Simulation summary

With DFT (PBE), we obtain for the (11-20) surface of LaLuO3 (space group P3m1) (5.6 Å film) an electron affinity of 1.50 eV.
Calculations on a neutral Hf antisite on the Sn site in SnHfO4 (space group Cmmm, No. 65) (24-atom host supercell) with DFT (PBEsol) yield a mean outward shift of the defect site's first shell of neighbours of 0.001 Å and a largest shift of a host atom of 0.007 Å.
Calculations on a (010) slab of monoclinic KO3Cl (space group P21/m, No. 11) (8.4 Å thin film) with BLYP (remark: doubtful: it includes the strain energy of another functional's geometry) yield a surface energy of 0.13 J/m2.
Calculations on the (11-20) surface of MgPbO3 (space group R3c) (8.1 Å film) with DFT (PBEsol) yield a mean distance to the nearest neighbour of 2.058 Å, a distance between the film's outermost nuclei of 7.089 Å and a shortest distance between two atoms of 1.999 Å.
With PBE+D3(BJ), we obtain for an atomically thin sheet of W2Se3Te (space group P21/m, No. 11) (2 ML) an electron affinity of 3.42 eV.
With DFT (LDA), we obtain for a (100)-oriented slab of HfSi (~14 Å thick) a density of states within about 0.2 eV of the Fermi level of 0.520 states/eV per atom.
Calculations on a neutral Sn vacancy in Cd2SnGeO6 (space group R3, No. 146) (relative to the pure elements, supercell of 40 atoms) with DFT (r2SCAN) yield a formation energy of 10.42 eV.
Calculations on an atomically thin sheet of In2Te3 (space group R-3m, No. 166) (2 ML) with LDA (VWN)+SOC yield a density of states within about 0.2 eV of the Fermi level of 0.367 states/eV per atom.